Calculated properties

r2SCAN ΔSCF gives an O atom (neighbours Ga at 1.92 Å (which has 5 O), Zn at 1.97 Å (3 O), In at 2.30 Å (5 O), In at 2.37 Å (6 O); 3.67 Å from the defect) at an O vacancy (charge +2; the missing O was bonded to 1 In, 1 Ga and 1 Zn; nearest metals Zn at 2.3 Å, Zn at 2.8 Å, Ga at 3.0 Å, Ga at 3.0 Å and In at 3.2 Å) in a-InGaZnO4 (cooling rate 3 K/ps) (remark: not checked against measurements; a learned potential made the glass; without the cell's charged background, about 0.2 eV higher per unit of positive charge) a core-level O 1s binding-energy shift (relative to its element's mean in the defect-free film) of 0.53 eV.
r2SCAN ΔSCF on r2SCAN+rVV10 geometries gives an O atom (in ClMoO2; bonded to Mo, and to La of the surface; accepting an H bond from O) of the adsorbed product of the step O-H* + MoO2Cl2 → O-MoO2Cl* + HCl on hydroxylated hexagonal La2O3(0001) (10.0 OH/nm²) (coverage 0.83 per nm²) (remark: its lab check passed, but had no case like this; one of several forms of this termination; the surface is metastable, as it has a lower form; the substrate's O line converged slowly; the product may have lower forms; a little less sure, as it converged slowly) a core-level O 1s binding-energy shift (relative to the substrate's own line) of 2.17 eV and a final-state (screening) part of the O 1s shift (relative to the substrate's own line) of 0.15 eV.
r2SCAN ΔSCF gives an O atom (neighbours Ga at 1.94 Å (which has 5 O), In at 2.05 Å (4 O), In at 2.17 Å (6 O), In at 2.34 Å (6 O)) in amorphous In-Ga-Zn oxide (In:Ga:Zn = 2:2:1) (defect-free, quenched sample 7) (remark: not checked against measurements; a learned potential made the glass) a core-level O 1s binding-energy shift (relative to its element's mean in the defect-free film) of 0.46 eV.
PBEsol ΔSCF on r2SCAN+rVV10 geometries predicts that an O atom (in C5H8O2; bonded to C, and to Si of the surface) of reacted acetylacetone (enol) (turned into C6H11O2 (with CH3 from the slab, on Si)) on a-SiO2 with CH3 bonded to surface Si at 4.1 groups/nm² (coverage 0.69 per nm²) (remark: not checked against measurements; one small patch, and a learned potential made the glass; other products may be lower) has a core-level O 1s binding-energy shift (relative to O bonded to C in gaseous Hacac) of 0.29 eV.
HSE06 ΔSCF on r2SCAN geometries predicts that an O atom (of a hydroxyl; neighbours Ga at 1.86 Å (which has 4 O), Zn at 1.99 Å (4 O); H at 0.984 Å; 0.98 Å from the defect) at interstitial H (charge -1; as a hydroxyl; nearest metals Ga at 2.4 Å, Zn at 2.5 Å, Zn at 2.5 Å, Ga at 2.8 Å and In at 3.0 Å) in amorphous indium gallium zinc oxide with an atomic ratio of In:Ga:Zn = 1:4:1 (remark: a learned potential made the glass; it may ionize in a larger cell; metals trap two of the electrons, and in HSE06 such forms are almost never as stable as charge +1; without the cell's charged background, about 0.2 eV higher per unit of positive charge) has a core-level O 1s binding-energy shift (relative to its element's mean in the defect-free film) of 1.18 eV.
r2SCAN ΔSCF on HSE06 geometries predicts that an O atom (bonded to 1 Al at 1.81 Å and 2 Zr at 2.12 to 2.14 Å; 0.1 Å into the amorphous Al2O3 from the interface) in a stack of a-ZrO2/a-Al2O3 stack (remark: atoms' shifts narrowly missed their lab check; one small model of the interface; includes this model's interface dipole) has a core-level O 1s binding-energy shift (relative to the mean line inside the amorphous ZrO2) of 0.18 eV.
r2SCAN ΔSCF on r2SCAN+rVV10 geometries predicts that an O atom (in C2HF3O2; bonded to H and C) of reacted CF3COOH (inserted into a surface Si-Si bond) on H-terminated Si(100)-(2×1) (one H per dimer atom) (coverage 0.85 per nm²) (remark: not checked against measurements; other products may be lower) has a core-level O 1s binding-energy shift (relative to O bonded to H and C in gaseous CF3COOH) of -3.36 eV, an initial-state part of the O 1s shift (relative to O bonded to H and C in gaseous CF3COOH) of -1.16 eV and a final-state (screening) part of the O 1s shift (relative to O bonded to H and C in gaseous CF3COOH) of -2.20 eV.
HSE06 ΔSCF on r2SCAN geometries predicts that interstitial Rh in monoclinic HfO2 [P21/c] (charge +1, atom: O with 1 Rh at 2.04 Å and 3 Hf at 2.10 to 2.21 Å, 2.0 Å from the defect) (remark: such values missed their lab check) has a core-level O 1s binding-energy shift (relative to the same site in the perfect crystal) of 0.80 eV and a core-level O 1s binding-energy shift (relative to the mean over O's sites in the perfect crystal) of 0.54 eV.
HSE06 ΔSCF on r2SCAN geometries gives the (H_i–Vac_In) defect complex in cubic In2O3 (charge -2, on the In site with 6 O at 2.13 to 2.23 Å, atom: O with 3 In at 2.05 to 2.12 Å, 2.4 Å from the defect) (remark: such values missed their lab check) a core-level O 1s binding-energy shift (relative to the perfect crystal) of -1.50 eV.
LAK ΔSCF on r2SCAN geometries gives a random atom in amorphous indium gallium zinc oxide with an atomic ratio of In:Ga:Zn = 5:1:6 (defect-free) (remark: not checked against measurements; a learned potential made the glass) a core-level O 1s binding-energy shift (relative to its element's mean in the defect-free film, mean over 32 sites) of -0.04 eV, a core-level O 1s binding-energy shift (relative to its element's mean in the defect-free film, lowest of 32 sites) of -0.74 eV, a core-level O 1s binding-energy shift (relative to its element's mean in the defect-free film, highest of 32 sites) of 0.94 eV, a scatter (1σ) of the core-level O 1s binding-energy shift (over 32 sites) of 0.34 eV, a core-level O 1s binding-energy shift (relative to its element's mean in the defect-free film, mean over the 5 sites where it's bonded to 2 In and 2 Zn) of -0.07 eV and a core-level O 1s binding-energy shift (relative to its element's mean in the defect-free film, mean over the 5 sites where it's bonded to 3 In and 1 Zn) of -0.15 eV.
r2SCAN ΔSCF on r2SCAN+rVV10 geometries predicts that an O atom (bonded to S, and to 2 Cu of the surface) of intact adsorbed SO2 on pristine Cu(111) (coverage 1.14 per nm²) (remark: not checked against measurements) has a core-level O 1s binding-energy shift (relative to O bonded to S in gaseous SO2, after adding the adsorbate-free surface's work function) of -4.74 eV, an initial-state part of the O 1s shift (relative to O bonded to S in gaseous SO2, after adding the adsorbate-free surface's work function) of -0.54 eV and a final-state (screening) part of the O 1s shift (relative to O bonded to S in gaseous SO2, after adding the adsorbate-free surface's work function) of -4.20 eV.
r2SCAN ΔSCF on HSE06 geometries gives an O atom (bonded to 1 Ga at 1.83 Å, 2 Zn at 2.02 to 2.17 Å and 1 In at 2.24 Å; 6.6 Å into the amorphous InGaZn4O7 from the interface) in a stack of a-HfO2/a-InGaZn4O7 stack (remark: atoms' shifts narrowly missed their lab check; one small model of the interface) a core-level O 1s binding-energy shift (relative to the mean line inside the amorphous InGaZn4O7) of 0.19 eV.
PBEsol ΔSCF on r2SCAN+rVV10 geometries gives an O atom (bonded to C, and to Ir of the surface) of intact adsorbed acetic acid on pristine Ir(111) (coverage 0.98 per nm²) (remark: not checked against measurements) a core-level O 1s binding-energy shift (relative to O bonded to C in gaseous AcOH, after adding the adsorbate-free surface's work function) of -0.46 eV.
r2SCAN ΔSCF gives a hydroxyl's O at interstitial H (charge -1; with two electrons trapped on metals) in amorphous indium gallium zinc oxide with an atomic ratio of In:Ga:Zn = 2:1:3 (remark: a learned potential made the glass; without the cell's charged background, about 0.2 eV higher per unit of positive charge; most sites may ionize in a larger cell; most sites include a lasting rearrangement of the glass; most sites are probably less stable than at charge +1) a core-level O 1s binding-energy shift (relative to its element's mean in the defect-free film, mean over 8 sites) of 0.82 eV, a core-level O 1s binding-energy shift (relative to its element's mean in the defect-free film, lowest of 8 sites) of -0.05 eV and a core-level O 1s binding-energy shift (relative to its element's mean in the defect-free film, highest of 8 sites) of 1.37 eV.
LAK ΔSCF on r2SCAN geometries predicts that an O atom (neighbours Ga at 1.83 Å (which has 4 O), Ga at 1.85 Å (4 O), Ga at 2.12 Å (5 O); 3.38 Å from the defect) at an O vacancy holding one H (charge -1; as H on metal; the missing O was bonded to 3 Ga; nearest metals Ga at 1.8 Å, Ga at 1.9 Å, Ga at 2.4 Å, Ga at 3.3 Å and Ga at 3.6 Å) in non-crystalline Ga2O3 (remark: not checked against measurements; a learned potential made the glass; metals trap two of the electrons, and in HSE06 such forms are almost never as stable as charge +1; without the cell's charged background, about 0.2 eV higher per unit of positive charge) has a core-level O 1s binding-energy shift (relative to its element's mean in the defect-free film) of 0.30 eV.
PBEsol ΔSCF on r2SCAN geometries gives an O atom (bonded to 1 Si at 1.58 Å and 1 Ru at 2.00 Å with an angle of 119°; 2.0 Å into the amorphous SiO2 from the electrode's outer plane) in a stack of amorphous SiO2 between Ru(0001) electrodes with 1.1 more O per nm² (remark: atoms' shifts narrowly missed their lab check; one small model of the interface; the shift's zero is unsure by a few tenths of an eV) a core-level O 1s binding-energy shift (relative to the mean line 3 to 5.5 Å from the metal in the amorphous SiO2) of -1.98 eV, an initial-state part of the O 1s shift (relative to the mean line 3 to 5.5 Å from the metal in the amorphous SiO2) of -0.33 eV and a final-state (screening) part of the O 1s shift (relative to the mean line 3 to 5.5 Å from the metal in the amorphous SiO2) of -1.65 eV.
HSE06 ΔSCF on r2SCAN geometries gives an O atom (neighbours Ga at 1.83 Å (which has 4 O), In at 2.10 Å (6 O), In at 2.14 Å (5 O)) in amorphous In-Ga-Zn oxide (In:Ga:Zn = 1:2:1) (defect-free, quenched sample 4) (remark: not checked against measurements; a learned potential made the glass) a core-level O 1s binding-energy shift (relative to its element's mean in the defect-free film) of -0.02 eV.
RPBE ΔSCF on r2SCAN+rVV10 geometries gives an O atom (in CO; bonded to C) of reacted Mo(CO)6 (split into C5MoO5 (on Co) and CO (on Co)) on pristine Co(0001) (coverage 1.19 per nm²) (remark: not checked against measurements; other products may be lower) a core-level O 1s binding-energy shift (relative to O bonded to C in gaseous hexacarbonylmolybdenum, after adding the adsorbate-free surface's work function) of -4.10 eV.
r2SCAN ΔSCF gives an O atom (neighbours Zn at 1.98 Å (which has 3 O), Zn at 1.98 Å (4 O), In at 2.09 Å (5 O), In at 2.18 Å (6 O); 2.69 Å from the defect) at an O vacancy holding two H (charge 0; as two H on metals; the missing O was bonded to 1 In and 3 Zn; nearest metals Zn at 1.9 Å, Zn at 2.1 Å, Zn at 2.3 Å, In at 2.6 Å and Zn at 3.1 Å) in amorphous indium gallium zinc oxide with an atomic ratio of In:Ga:Zn = 1:1:4 (remark: not checked against measurements; a learned potential made the glass) a core-level O 1s binding-energy shift (relative to its element's mean in the defect-free film) of 0.45 eV.
r2SCAN ΔSCF on HSE06 geometries gives an O atom (bonded to 4 Hf at 2.11 to 2.24 Å; 3.3 Å into the amorphous HfO2 from the interface) in a stack of HfO2 on the In-terminated InAs(001) surface (remark: atoms' shifts narrowly missed their lab check; one small model of the interface) a core-level O 1s binding-energy shift (relative to the mean line inside the amorphous HfO2) of 0.00 eV.
PBEsol ΔSCF on HSE06 geometries predicts that an O atom (bonded to 3 Al at 1.75 to 1.96 Å; 2.3 Å from the defect's centre; 5.4 Å into the amorphous Al2O3 from the interface) at an O vacancy (charge +2; 5.2 Å into the amorphous Al2O3 from the interface) in a stack of a-Al2O3/a-InGa3Zn2O8 stack (remark: atoms' shifts narrowly missed their lab check; one small model of the interface; includes this model's interface dipole) has a core-level O 1s binding-energy shift (relative to the mean line inside the amorphous InGa3Zn2O8 without the defect) of 1.01 eV, an initial-state part of the O 1s shift (relative to the mean line inside the amorphous InGa3Zn2O8 without the defect) of -0.06 eV and a final-state (screening) part of the O 1s shift (relative to the mean line inside the amorphous InGa3Zn2O8 without the defect) of 1.07 eV.
r2SCAN ΔSCF on HSE06 geometries predicts that an O atom (bonded to 3 Hf at 2.03 to 2.12 Å; 2.8 Å from the defect's centre; 5.8 Å into the amorphous HfO2 from the interface) at interstitial H (charge -1; 4.2 Å into the amorphous HfO2 from the interface) in a stack of a-HfO2/a-Al2O3 stack (remark: atoms' shifts narrowly missed their lab check; one small model of the interface; includes a wider rearrangement of the stack) has a core-level O 1s binding-energy shift (relative to the mean line inside the amorphous HfO2 without the defect) of -0.28 eV.
PBEsol ΔSCF on HSE06 geometries gives an O atom (bonded to 2 Ge at 1.76 to 1.79 Å with an angle of 126°; 0.3 Å into the Ge from the interface) in a stack of model of the nitrided Ge(001)–GeO2 interface (remark: atoms' shifts narrowly missed their lab check; one small model of the interface; includes this model's interface dipole) a core-level O 1s binding-energy shift (relative to the mean line inside the amorphous GeO2) of -0.64 eV, an initial-state part of the O 1s shift (relative to the mean line inside the amorphous GeO2) of 0.08 eV and a final-state (screening) part of the O 1s shift (relative to the mean line inside the amorphous GeO2) of -0.72 eV.
LAK ΔSCF on r2SCAN geometries gives an O atom (bonded to 4 Hf at 2.09 to 2.58 Å; 2.4 Å from the defect's centre; 4.0 Å into the amorphous HfO2 from the electrode's outer plane) at an O vacancy (4.5 Å into the amorphous HfO2 from the electrode's outer plane) in a stack of a-HfO2/a-SiO2 between TiN(001) electrodes with 1.7 extra O atoms per nm² (remark: atoms' shifts narrowly missed their lab check; one small model of the interface; a lower structure may be missing; the shift's zero is unsure by a few tenths of an eV) a core-level O 1s binding-energy shift (relative to the mean line 3 to 5.5 Å from the metal in the amorphous HfO2 without the defect) of -0.10 eV.